Simulation summary

[r²SCAN] LiPd [P-6m2, #187] (remark: doubtful: it includes the strain energy of another functional's geometry): E_form = -0.4 eV/atom
[PBEsol0] Ag₃In₂BiO₆(010) slab [C2/m, #12], slab thickness = 15.3 Å: theoretical band-gap energy = 3.2 eV
[HSE06@PBE] K₂PtC₂(11-20) slab [P-3m1, #164], slab thickness = 5.1 Å: theoretical band-gap energy = 1.4 eV
[r²SCAN] NaCl-type BaSe: E_form = -2.4 eV/atom; vs experimental value: formation enthalpy -89 kcal/mol (298.15 K)
[WC] CrTaO₄(100) slab [Pmn2₁, #31], slab thickness = 6.1 Å: electron affinity (EA) = 4.7 eV
[GGA-PBE] scheelite-type BaWO4 [I41/a]: E_form = -2.7 eV/atom; vs experimental value: formation enthalpy -1703 kJ/mol (298 K)
[PET-OMat-S (machine-learned potential)] AlSb [I-4m2, #119], neutral Sb-on-Al antisite defect (Sb_{Al}), (001) biaxial strain ε = +1.6%, 54-atom cell, Al-rich limit: energy of formation = 1.7 eV
[r²SCAN] MgO [Fm-3m], F substituting for O, 25% F: unit cell dimension a = 4.364 Å, average of the 6 shortest interatomic distances from the doping site = 2.182 Å, ΔV_atom/V_atom = 12.57 %
[r²SCAN] tetragonal WO₃ [P4/nmm, #129], neutral W vacancy (V_{W}), supercell of 32 atoms (remark: doubtful): total spin magnetic moment of the cell = 6 μ_B, maximum local spin moment = 2.052 μ_B
[r2SCAN+D3(BJ)] NbMoS₃Se [P3m1, #156], P substituting for S (P_{S}) (site 1 of 3), substitution level 1/12: unit cell dimension a = 3.295 Å, c-axis lattice parameter = 12.27 Å, average of the 3 shortest interatomic distances from the doping site = 2.423 Å, ΔV_atom/V_atom = -0.351 %
[r²SCAN] ZnBr₂, two-dimensional structure: theoretical band-gap energy = 4.1 eV
[MACE-MPA-0 (machine-learned potential)] HfMoAs₂ [Imm2, #44], Se substituting for As (Se_{As}) (next to 2 Hf and 4 Mo), substitution level 1/18: substitution energy = 0.2 eV
[PBE+D4] Bi2Sb2S3Te3, Cl substituting for S (next to 3 Sb) in a sheet, 1 in 6 (remark: doubtful): total spin magnetic moment of the cell = 0.329 μ_B, maximum local spin moment = 0.067 μ_B
[RPBE] Hf₂TiVO₈ [P2/m, #10], neutral vanadium-on-Hf antisite defect, supercell of 24 atoms: total spin magnetic moment of the cell = 3 μ_B, maximum local spin moment = 1.029 μ_B
[EAM (force field)] L11 NiCu(11-20) slab, slab thickness = 5.0 Å: surface energy = 2.8 J/m2
[r²SCAN] WGeSi(100) slab [I4mm, #107], slab thickness = 4.9 Å: DOS within ~0.2 eV of EF = 0.426 states/eV per atom
[GGA-PBEsol] TiVGe₄ [F222, #22]: unit cell dimension a = 4.900 Å, lattice parameter b = 8.413 Å, c-axis lattice parameter = 8.643 Å, ρ_calc = 7.259 g/cm^3, average distance from each atom to its closest neighbor = 2.580 Å, minimum distance between any two atoms = 2.578 Å
[DFT-LDA] BaSr₃Sc₂Nb₂O₁₂ [P4mm, #99] (remark: doubtful: it includes the strain energy of another functional's geometry): E_form = -3.4 eV/atom
[HSEsol] CrCS [Pmn2₁, #31] (remark: doubtful: the cell's symmetry or starting geometry may have kept it from a lower structure): theoretical band-gap energy = 0.0 eV
[PBE0@PBE] tetragonal TlSe(101) slab, slab thickness = 10.8 Å: ionization energy = 5.6 eV
[PET-OMat-S+D3(BJ) (machine-learned potential)] HfSn₂Se₆ [C2/m, #12], two-dimensional structure, 1-layer: cleavage energy Ecl = 0.4 J/m2
[GFN1-xTB (tight binding)] NbSi₃C₄ [P3m1, #156], Ga substituting for Nb (Ga_{Nb}), substitution level 1/4: DOS within ~0.4 eV of EF = 0.310 states/eV per atom
[GGA-PBEsol] Sc₂Ni₂In [P4/mbm, #127] (remark: doubtful: the average over energy may be far from the value at the Fermi level itself, and can even change the other way): DOS within ~0.4 eV of EF = 0.735 states/eV per atom
[MACE-MPA-0 (machine-learned potential)] SrPbTiSnO₆ [R3m, #160]: maximum phonon frequency at Γ (simulation cell) = 738.2 cm-1
[AM05] YTi₂Ga₄ [I4/mmm, #139]: DOS within ~0.4 eV of EF = 0.769 states/eV per atom
[DFT-LDA] ordered MgAl₀.₅In₀.₅ [P2/m, #10], Zn substituting for Al (Zn_{Al}), substitution level 1/8: DOS within ~0.4 eV of EF = 0.395 states/eV per atom
[GGA-PBE] ZrBrCl(100) slab [P4/nmm, #129], slab thickness = 9.3 Å: electron work function = 3.7 eV
[GGA-PBEsol] ordered Ge₀.₈Si₀.₂ [C2/m, #12], neutral Si vacancy (V_{Si}), 30-atom simulation cell, Ge-rich chemical potentials: energy of formation = 2.7 eV
[r²SCAN] RbNaO2 [Pmmn] (remark: doubtful): directionally averaged hole effective mass (harmonic mean) = 4.138 m_e
[GGA-PBE] CoNiSi₄ [R-3m, #166], In substituting for Si (In_{Si}) (10-fold site), substitution level 1/16: DOS within ~0.4 eV of EF = 0.225 states/eV per atom
[r²SCAN] HfTiN2 [P4/mmm]: DOS within ~0.2 eV of EF = 0.376 states/eV per atom, average Fermi velocity = 7.910 10⁵ m/s
[HSE] V₂TaNbO₈ [C222, #21]: maximum local spin moment = 1.867 μ_B